Task: estimate the rev-vdW-DF2//r2SCAN+rVV10 result for the reaction O-H* + HfCl4 → O-HfCl3* + HCl at a full inhibitor layer of acetic acid (bound by AcOH + OH* → C2H3O2* + H2O; 3.4 per nm²) on amorphous SiO2 with 4.1 OH per nm² (1.45 nm² cell) (remark: not checked against measurements; one patch of a glass that a learned potential made; the slab has a lower form).
Answer: E_TS relative to the separated reactants 0.06 eV, ΔE‡ (from the adsorbed state) 1.18 eV, ΔE_TS = E_TS(with inhibitor) − E_TS(without inhibitor), best site on each surface 0.53 eV and E(separated products) − E(separated reactants) -0.10 eV

Task: estimate the r2SCAN+rVV10 result for the reaction Hf(NMe2)4 → C8H23HfN4* + H* (by C-H scission; Hf(NMe2)4 = tetrakis(dimethylamido)hafnium) at a full inhibitor layer of ethanethiol (bound by EtSH → C2H5S* + ½ H2; 6.3 per nm²) on bare ruthenium(0001) (supercell area of 1.57 nm²) (remark: not checked against measurements).
Answer: E_TS relative to the separated reactants 2.14 eV, ΔE‡ (from the adsorbed state) 2.83 eV and ΔE_TS = E_TS(with inhibitor) − E_TS(without inhibitor), best site on each surface 5.72 eV

Task: estimate the r2SCAN+rVV10 result for the reaction O-H* + MoCl5 → O-MoCl4* + HCl at a full inhibitor layer of benzotriazole (bound by benzotriazole + OH* → C6H4N3* + H2O; 3.6 per nm²), less one molecule per cell, on amorphous Al2O3 with 7.2 OH/nm² (supercell area of 1.11 nm²) (remark: not checked against measurements; from a constrained structure, not a true saddle; one patch of a glass that a learned potential made; the slab has a lower form; the true top may be higher).
Answer: E_TS relative to the separated reactants -0.45 eV, ΔE‡ (from the adsorbed state) 1.11 eV and ΔE_TS = E_TS(with inhibitor) − E_TS(without inhibitor), best site on each surface 0.87 eV

Task: estimate the HSE06-D3(BJ)//r2SCAN+rVV10 result for the reaction [CH3O3S]* + Hf(NMe2)4 → NMe2* + [CH3O3S]Hf(NMe2)3 (Hf(NMe2)4 = tetrakis(dimethylamido)hafnium) at a full inhibitor layer of methanesulfonic acid (bound by MeSO3H + NH2* → CH3SO3* + NH3; 3.4 per nm²) on a-Si3N4 surface bearing 4.3 NH2 groups and 4.3 NH groups per nm² (supercell area of 1.16 nm²) (remark: not checked against measurements; a higher saddle may lie on the way; an unconfirmed saddle; its edge-sharing tetrahedra may be unusually reactive; one patch of a glass that a learned potential made; the slab has a lower form).
Answer: E_TS relative to the separated reactants 2.97 eV and ΔE‡ (from the adsorbed state) 3.82 eV